DFT results

## KLaHf2O6 (space group Amm2, No. 38)
PBE results
theoretical band gap: 3.49 eV

## SnPtS4 (space group P3m1), -2.4% uniaxial strain along [11-20], other dimensions held
PBE+D3(BJ) results
theoretical band gap: 0.68 eV

## Y3Ge6N11 (space group P4bm, No. 100)
HSE06@PBE results
theoretical band gap: 4.10 eV

## ZnPtO3 (space group Cmcm, No. 63), at 6 GPa
PBE results
theoretical band gap: 1.10 eV